Q: What does r2SCAN give for tetragonal Mg6Zn5In2Sb2O18F2 (space group #82)?
A: The bulk modulus K is 140 GPa.

Q: What does the study of doping limits (r2SCAN+rVV10, against HSE06's band edges) give for orthorhombic Si7C7H4 (space group #38)?
A: The p-type pinning energy relative to the VBM is -0.01 eV and the CBM energy minus n-type Fermi-level pinning energy is -1.12 eV.

Task: estimate the HSE06 result for monoclinic Zr2GeSeS4 (space group #11).
Answer: calculated direct gap Eg^dir 1.03 eV, calculated Eg^SOC 0.96 eV, mass density 3.65 g/cm^3 and ΔE vs. competing phases 8 meV/atom

Q: What does r2SCAN give for orthorhombic AcNiZn (space group #62)?
A: The atomic volume is 21.7 A^3/atom.

Q: What does r2SCAN+U give for monoclinic Mo3O8 (space group #4)?
A: The atomic volume is 16.1 A^3/atom.

Q: What does r2SCAN+rVV10 give for rhombohedral InGa3S5 (space group #155)?
A: The G is 20 GPa and the Young's modulus is 50 GPa.

Q: What does HSE06 give for cubic Gd2NH3 (space group #224)?
A: The E_f is -0.83 eV per atom.

Task: estimate the r2SCAN result for a neutral C-site vacancy in monoclinic Ti5V4C6 (space group #12).
Answer: ΔM_tot per vacancy 0.00 μB

Task: estimate the r2SCAN result for orthorhombic VW(112) surface (space group #74).
Answer: vacuum work function 4.88 eV

Q: What does r2SCAN+rVV10 give for trigonal Ba3P6O6N8 (space group #147)?
A: The E_f is -1.86 eV per atom.

Q: What does r2SCAN give for orthorhombic LiSiAsTe (space group #29)?
A: The G is 14 GPa and the Young's modulus is 36 GPa.

Task: estimate the r2SCAN result for Cu2ZnSiSeS3 (space group Cm).
Answer: interband spacing to the next-higher band at the electron band edge 0.72 eV, smallest energy separation to the next band among states near the valence band maximum 0.01 eV, mh* along the lightest direction 0.68 m0, highest hole effective mass in any crystal direction 1.67 m0, energy separation between the VBM and the opposite-spin valence band edge 0.00 eV and energy separation between the highest and second-highest valence bands at the VBM k-point 0.02 eV